Simulation summary

PBEsol+D3(BJ) gives Cs2MgICl3 (space group Immm) (remark: doubtful: the cell and its end members may not have kept one structure) an energy relative to the composition-weighted average of Cs₂MgCl₄ and Cs₂MgI₄ in their I4/mmm forms of 74.72 meV/atom.